At the DFT (r2SCAN) level, Ni₂SnTm (Fm3̄m) (remark: 4f moments left out) shows a net magnetic moment of 0.0 μB per atom. According to DFT (r2SCAN), Na3TmHg2Pb2 (R3m) (remark: 4f moments left out) has a net magnetic moment of 0.0 μB per atom. According to optB86b-vdW, CaPbI4 (Pmma) has a net magnetic moment of 0.0 μB per atom. According to DFT (r2SCAN), Ti3Ta2Sb (P-3m1) has a net magnetic moment of 0.0 μB per atom. At the DFT (r2SCAN) level, TiSiAs (P4/nmm) shows a net magnetic moment of 0.0 μB per atom. At the r2SCAN+U level, CaCo₂O₄ (P2/m) shows a net magnetic moment of 0.0 μB per atom. According to DFT (r2SCAN), NbP5O15 (P1) has a net magnetic moment of 0.0 μB per atom. According to DFT (PBEsol), BaCaMgN₂ (P3m1) has a net magnetic moment of 0.0 μB per atom. At the DFT (r2SCAN) level, AlKMo₂O₈ (P4̄) shows a net magnetic moment of 0.0 μB per atom. According to DFT (r2SCAN), AsCaNi (P6₃/mmc) (remark: the magnetic order is undecided) has a net magnetic moment of 0.1 μB per atom. At the DFT (r2SCAN) level, CaINZn (Pmma) shows a net magnetic moment of 0.0 μB per atom. At the optB86b-vdW level, Ta₂Te₃ (C2/m) shows a net magnetic moment of 0.0 μB per atom. According to DFT (r2SCAN), GeLaSi (P6₃/mmc) has a net magnetic moment of 0.0 μB per atom. At the DFT (r2SCAN) level, Tc2AlSi2 (I4/mmm) shows a net magnetic moment of 0.1 μB per atom. According to DFT (r2SCAN), AgCu2TaS4 (P-42m) has a net magnetic moment of 0.0 μB per atom. At the DFT (r2SCAN) level, BiO₅PbV (P1̄) shows a net magnetic moment of 0.0 μB per atom. At the r2SCAN+D4 level, HgO₃Ti (R3c) shows a net magnetic moment of 0.0 μB per atom. According to DFT (r2SCAN), BeSi2As2 (I-4m2) has a net magnetic moment of 0.0 μB per atom. At the DFT (r2SCAN) level, B₄OsRe (P6̄m2) shows a net magnetic moment of 0.0 μB per atom. According to DFT (r2SCAN), Y2BiIn3O9 (P63cm) has a net magnetic moment of 0.0 μB per atom. At the DFT (PBE) level, GaIr₂Li (Fm3̄m) shows a net magnetic moment of 0.0 μB per atom. At the DFT (r2SCAN) level, P₂Pd₂Sr (I4/mmm) shows a net magnetic moment of 0.0 μB per atom. According to r2SCAN+rVV10, Zn3Al2Sb2Te3 (P1) has a net magnetic moment of 0.0 μB per atom. According to DFT (r2SCAN), Ag2PdO2 (Immm) has a net magnetic moment of 0.0 μB per atom.